DFT results

We ran r2SCAN on interstitially incorporated Sb in amorphous WSi2 (relaxed from the largest voids, mean over sites) (remark: a learned potential made the glass) and found that its QTAIM charge of Sb at the equilibrium position is -0.03 e, its Bader atomic volume of Sb in the relaxed resting position is 20.4 Å³, its magnetic moment of Sb at its equilibrium site is 0 μ_B and its relaxed NN distance around Sb is 2.62 Å.

When a Sb atom (in C4H12N2Sb; bonded to 2 N, and to Si of the surface) of the adsorbed product of the step Si-H* + Sb(NMe2)3 → Si-Sb(NMe2)2* + HNMe2 on Si(100)-(2×1), with one H on each dimer atom (coverage 0.85 per nm²) is calculated with r²SCAN on r²SCAN+rVV10 geometries (remark: the product may have lower forms; less sure, as electrons probably drifted into a level that the hole pulls down), the final-state Bader charge of Sb, including the core-hole charge is 1.07 e and the adsorbate Bader electron gain in the core-hole state (overstates charge transfer) is 0.61.